First-principles data

[DFT (PBEsol)] glaserite-type K3NaCr2O8, +2% [0001] uniaxial strain (remark: doubtful): m_h* (harmonic average over directions) = 4.000 m_e